First-principles data

We ran HSE06 on r²SCAN geometries on a Zn atom (bonded to 4 O; 2.52 Å from the defect) at an O vacancy holding one H (charge +1; as H on metal; the missing O was bonded to 1 Ga and 3 Zn; nearest metals Ga at 1.8 Å, Zn at 2.0 Å, Zn at 2.5 Å, Zn at 2.7 Å and Ga at 3.2 Å) in non-crystalline Ga-Zn oxide of metal composition Ga:Zn = 1:5 (remark: such values missed their lab check; a learned potential made the glass) and found that its quadrupole coupling C_Q of ⁶⁷Zn is 29.2 MHz.

When diffusion of interstitial C in TaB2 (tantalum diboride) in P6/mmm (at the energy maximum along the (001) in-plane migration path, C 2-fold coordinated by B) is calculated with DFT (r2SCAN) (remark: the real crystal is probably full of vacancies, unlike this ideal one), the vibrational energy ħω of C in the fixed host (lower of two modes across the path) is 73 meV and the vibrational energy ħω of C in the fixed host (higher of two modes across the path) is 130 meV.